Calculated properties

According to DFT-r2SCAN, CoAsO4 (space group Cmmm) has a density of 6.17 g/cm³ and a cohesive energy of 4.42 eV/atom. According to r²SCAN+rVV10, Cd2(BF4)As (space group I-42d) has a density of 3.95 g/cm³, an energy above competing phases of 33 meV/atom and a cohesive energy of 4.00 eV/atom.